Simulation summary

r²SCAN+rVV10 predicts that Sr (0001) [P6₃/mmc] on HfMo₂ (100) [Fd3̄m] has a separation work of 2.11 J m-2, a shortest film–substrate distance of 3.21 Å and a ΔΦ (film relative to the substrate) of -0.998 eV.
r²SCAN+rVV10 with HSE06 band edges predicts that a BP (100) [F4̄3m]/AlN (101̄0) [P6₃mc] stack, fit 3 has a ΔEv (film relative to the substrate) of 2.11 eV and a ΔEc (film relative to the substrate) of -1.58 eV.
r²SCAN+rVV10 gives Fm-3m RbF(100) on C2/m Al2O3(100) a separation work of 0.637 J m-2, a shortest film–substrate distance of 1.88 Å and an interfacial dipole of -2.82 eV.
r²SCAN+rVV10 with HSE06 band edges gives a vertical Mo₀.₇₅W₀.₂₅Te₂/MoSe₂ heterostructure of monolayers (remark: this method failed a lab check: barrier for holes) a ΔEv (bottom layer relative to the top layer) of -0.568 eV.
r²SCAN with HSE06 band edges predicts that In on In₂AsP (110) (remark: this method failed a lab check: a barrier's change between two contacts on one III–V crystal; this method failed a lab check: a barrier's change between two nitrides or other such compounds on Si or Ge) has a ΦBn of 0.103 eV and a ΦBp of 0.648 eV.
r²SCAN+rVV10 predicts that Ti (0001) [P6₃/mmc] on LiI (100) [Fm3̄m], fit 2 (remark: this method failed a lab check: work of separation) has a separation work of 0.825 J m-2.
r²SCAN+rVV10 with HSE06 band edges predicts that the TaN (100) [Fm3̄m]/Ba₂OTe (001) [P4/nmm] interface (remark: this method failed a lab check: a barrier's change between two metals on one substrate) has a ΦBn of -0.0155 eV and a ΦBp of 2.43 eV.
HSE06 + spin-orbit coupling gives the junction between In₀.₁₈₇₅Ga₀.₈₁₂₅N and GaN, pseudomorphic on In₀.₁₈₇₅Ga₀.₈₁₂₅N(0001) (remark: this method failed a lab check: barrier for holes) a ΔEv (first layer relative to the second layer) of 0.121 eV.